Simulation summary

crystal; space group; case; functional; remark; result
SrHfO2; R3m; -; PBEsol; doubtful; average electron effective mass 0.90 m₀
orthorhombic Fe2ReYSi2; Cmmm; -; PBE; -; "density of states within about 0.2 eV of the Fermi energy 0.862 states/eV per atom; DOS spin polarization near EF -28.36 %; largest on-site spin moment 1.548 μB"
monoclinic Ni3PtGe4; P2_1/m; -; r²SCAN; -; computed band gap 0.00 eV
rhombohedral Al5V; R-3c; ε_biax = +1% in the (0001) plane; PBE; -; strain perpendicular to the (0001) plane -0.467 %
trigonal Ga8Se7S; P3m1; -; PBE+D3; -; computed band gap 0.90 eV
trigonal Mo2W2Se7Te; P3m1; -; GFN1-xTB (tight binding); -; "stiffness matrix element C13 13.75 GPa; stiffness matrix element C33 90.75 GPa; stiffness matrix element C44 15.85 GPa; isotropic Poisson ratio (VRH) 0.221"
PtNi3Si4; Pm; -; LAK; -; density of states within about 0.2 eV of the Fermi energy 0.248 states/eV per atom
orthorhombic Co2MnWP2; Pmn2_1; -; MACE-MPA-0 (machine-learned potential); -; "arithmetic mean of the Voigt and Reuss shear moduli 100.8 GPa; polycrystalline Young's modulus (Hill) 252.9 GPa; isotropic Poisson ratio (VRH) 0.254; polycrystalline longitudinal sound velocity 5.529 km s⁻¹; transverse wave speed cT in a polycrystalline solid 3.175 km s⁻¹; Debye temperature from elastic constants 464.1 K"